First-principles data

Within r²SCAN with spin–orbit coupling, BaYAgSe₃ (space group P2₁/m, No. 11) is found to have a valence-band spin splitting Δv of 0.00 meV, a VB spin-splitting coefficient α of 0.00 eV Å, a SOC-induced conduction-band spin splitting of 0.00 meV and a CB spin-splitting coefficient α of 0.00 eV Å.
Sc3ZrC2Te2 (space group P3m1) was studied in r²SCAN, where its avg. Bader charge (Sc) equals 1.67 e, its avg. Bader charge (Zr) equals 1.78 e, its avg. Bader charge (C) equals -2.22 e and its avg. Bader charge (Te) equals -1.18 e.
Within HSE06, In(NH₃)(NH₂)F₂ (space group P2₁/c, No. 14) is found to have a calculated band gap of 5.32 eV.
BiTaF₈ (space group P2₁/m, No. 11) was studied in r²SCAN+rVV10 shifted to the HSE06 gap, where its direct absorption onset at α = 1 μm⁻¹ equals 6.29 eV, its calculated excess of the optical onset over the energy gap equals 0.07 eV, its direct absorption onset at α = 10 μm⁻¹ equals 6.65 eV, its α_dir(589 nm) equals 0.00 per μm and its ideal solar cell efficiency for a 0.5 μm thick absorber with direct absorption only equals 0.0 %.
C7H6BrN3O (space group P-1) was studied in r²SCAN+rVV10, where its stiffness matrix element C11 equals 21.3 GPa, its stiffness matrix element C12 equals 13.3 GPa, its stiffness matrix element C13 equals 15.3 GPa, its stiffness matrix element C22 equals 41.2 GPa, its stiffness matrix element C23 equals 10.0 GPa and its stiffness matrix element C33 equals 23.9 GPa.
Within r²SCAN, SrSnN (space group P4/nmm, No. 129) is found to have a worst-axis ρ0λ of 175 ×10⁻¹⁶ Ω m².
Within r²SCAN, TlLaCr₂O₈ (space group P4/nnc, No. 126) is found to have a cell volume per atom of 15.3 Å^3/atom.
Within r²SCAN+U, Co₂V₂O₅(SeO₃)₂ (space group P2₁/m, No. 11) is found to have a number of electrons in occupied 3d states per Co atom of 7.1, a Co 3d-band center vs. VBM (occupied states) of -2.52 eV, a number of electrons in occupied 3d states per V atom of 2.9, a V 3d-band center vs. VBM (occupied states) of -4.05 eV, a number of electrons in occupied 4p states per Se atom of 2.0 and a Se 4p-band center vs. VBM (occupied states) of -5.54 eV.
Within r²SCAN, HfNi₆Al (space group P4/mmm, No. 123) is found to have an interband contribution to ε2 at 3 eV of 14 and an interband contribution to ε2 at 5 eV of 11.
Within r²SCAN, Ni₁₅IrZn₄ (space group P4/mmm, No. 123) is found to have a Js of 0.43 T and a P(EF) of -62 %.
Within r²SCAN+rVV10, C₁₇H₁₈O₃ (space group Cc, No. 9) is found to have a number of electrons in occupied 2p states per C atom of 2.8, a C 2p-band center vs. VBM (occupied states) of -4.64 eV, a number of electrons in occupied 1s states per H atom of 0.7, a H 1s-band center vs. VBM (occupied states) of -5.42 eV, a number of electrons in occupied 2p states per O atom of 4.5 and an O 2p-band center vs. VBM (occupied states) of -3.63 eV.
Within r²SCAN, CoCu₂ (space group Cmcm, No. 63) is found to have a fractional change in magnetic moment per fractional change in volume of 0.48 and a B of 168 GPa.